Calculated properties

When a neutral Mo vacancy in MoN (space group Pnma) (removed Mo referred to the pure element) is calculated with PBEsol on rescaled r2SCAN geometries (remark: not checked against measurements; the defect's cell may have distorted, which slightly raises its energy), the formation energy E_f is 1.4 eV. We ran r2SCAN+rVV10 on rescaled r2SCAN geometries on the neutral Ti vacancy (VTi) in titanium diboride (space group P6/mmm, hexagonal) (referenced to elemental Ti) (remark: not checked against measurements) and found that its formation energy E_f is 5.3 eV. We ran PBEsol on rescaled r2SCAN geometries on the neutral N vacancy (VN) in tantalum nitride (space group P-62m, hexagonal) (referenced to elemental N) (remark: not checked against measurements) and found that its formation energy E_f is 3.6 eV. We ran PBEsol on rescaled r2SCAN geometries on a neutral vacancy (VAg) in silver (space group Fm-3m, cubic) (remark: not checked against measurements) and found that its formation energy E_f is 0.9 eV. Experimentally, Ag (fcc, Fm-3m) has a vacancy formation energy of 1.1 eV. When a neutral vacancy (VTi) in titanium (space group P6_3/mmc, hexagonal) is calculated with r2SCAN+rVV10 on rescaled r2SCAN geometries (remark: not checked against measurements), the formation energy E_f is 2.4 eV. As measured, Ti (β (bcc), Im-3m) has a vacancy formation energy of 1.55 eV.